Crystal, Case, Functional, Remark, Result
F migration (inward) at tetragonal WSi₂(112) (Si termination), "weakest-bound atom of a 4.8 atoms/nm² F adlayer (4 per supercell), from its preferred adsorption site to its preferred subsurface site in the top 2.15 Å, others still adsorbed", RPBE on rescaled rev-vdW-DF2 geometries, not checked against measurements; the saddle leads to a state with another adatom moved, overall barrier (without zero-point energy) 5.29 eV
reaction Ni(CH2CHCH2)Cp(g) + 44/5 O2(g) → Ni(s) + 8 CO2(g) + 17/5 H2(g) + 8/5 H2O(g), -, rev-vdW-DF2, "this method missed its lab check, putting depositions too far uphill", electronic reaction energy -36.63 eV; reaction free energy with each gas at 1 bar (200 °C) -38.47 eV; reaction free energy with each gas at 1 bar (300 °C) -38.79 eV; reaction free energy with each gas at 1 bar (400 °C) -39.12 eV
amorphous In-Ga oxide (In:Ga = 1:1), "In atom (bonded to 6 O; 3.90 Å from the defect) at an O vacancy holding one H (charge -1; as H on metal; the missing O was bonded to 3 In and 1 Ga; nearest metals Ga at 1.7 Å, In at 2.0 Å, In at 2.4 Å, In at 2.7 Å and In at 2.9 Å)", r2SCAN meta-GGA, "such values missed their lab check, which had only other elements; a learned potential made the glass; the structure isn't a minimum in HSE06; it may ionize in a larger cell; metals trap two of the electrons, and in HSE06 such forms are almost never as stable as charge +1; the sign means little, as η is near 1", quadrupole coupling C_Q of ¹¹⁵In -199 MHz; field-gradient asymmetry η 0.92
m-zirconia, "(Nb_Zr + Ga_Zr) complex, charge -1, spin 1/2, about C1 symmetry, nucleus: Nb with 7 O at 1.99 to 2.28 Å, part of the defect and with the most spin", HSE06 hybrid DFT, "transition-metal guests' couplings missed their lab check; much of the isotropic part may be the PAW potential's error; the PAW potential put a test molecule's isotropic part far off; the orbital term is left out, and may be large", principal ⁹³Nb hyperfine value (smallest in size) -23.6 MHz; principal ⁹³Nb hyperfine value (middle in size) -301 MHz; principal ⁹³Nb hyperfine value (largest in size) -394 MHz; core-polarization part of the isotropic ⁹³Nb hyperfine coupling -48.7 MHz
the reaction MoH2Cp2* → MoHCp2* + H* on Mo(110), -, harmonic transition-state theory on r2SCAN+rVV10//rev-vdW-DF2, "the same calculation in rev-vdW-DF2 missed its lab check on barriers; an adsorbate's ring lies on the surface, and has nearly left its metal; it probably has a faster way to split", "log10 of the forward rate constant in s⁻¹ (200 °C) 11.9; log10 of the forward rate constant in s⁻¹ (300 °C) 12.1; log10 of the forward rate constant in s⁻¹ (400 °C) 12.3; log10 of the backward rate constant in s⁻¹ (300 °C, per site at unit coverages) 9.9"
amorphous SiO_x network with stoichiometry x = 1.75 (represented by Si₄₀O₇₀), "reaction Si-Si + HBr → Si-Br + H-Si of one molecule with one Si-Si bond, at one 2.3 Å bond picked for a low product, with the attacked Si bonded to 3 O and 1 Si, and the leaving Si to 3 O and 1 Si at angles of 110°, 110° and 111° to the bond, at the transition state", r2SCAN+rVV10, the glass is a bond-switching model; other bonds change too, imaginary wavenumber with the rest of the glass held still 788 cm-1; distance from the attacked Si to the leaving Si 2.51 Å; distance from the attacked Si to the molecule's Br 2.63 Å; distance from the molecule's Br to the transferred H 1.82 Å; distance from the leaving Si to the transferred H 1.89 Å
"Ca/Ta co-substituted Pca2₁ HfO₂ (Ca on 6.25% of cation sites, Ta on 12.5% of cation sites)", "stress-free, one Hf₂₆Ta₄Ca₂O₆₄ SQS, monodomain, 1 = long axis, 3 = polarization direction with fluorite as the nonpolar reference", HSE06 hybrid DFT, not checked against measurements, elastic constant C11 322 GPa; elastic constant C22 402 GPa; elastic constant C33 399 GPa; elastic constant C23 130 GPa; elastic constant C13 96 GPa; elastic constant C12 124 GPa
hydrolytic cleavage of the silicon–oxygen bond of the SiO₂ model compound SiF₃-OSi(OH)₃ by H2O in an aqueous medium, "extra explicit H2O: 2, medium: pure water, mechanism: associative", r2SCAN-D4/SMD//B3LYP-D4, this method missed its lab check, "Gibbs energy of the reactant complex relative to the separated reactants (25 °C) 3.7 kJ/mol; Gibbs energy of the first transition state relative to the separated reactants (Si-O forms, 25 °C) 15.9 kJ/mol; Gibbs energy of the first intermediate relative to the separated reactants (adduct, 25 °C) -1.1 kJ/mol; Gibbs energy of the second transition state relative to the separated reactants (H transfer, 25 °C) -0.9 kJ/mol; Gibbs energy of the second intermediate relative to the separated reactants (adduct, 25 °C) -0.3 kJ/mol; Gibbs energy of the third transition state relative to the separated reactants (H transfer, 25 °C) 17.8 kJ/mol"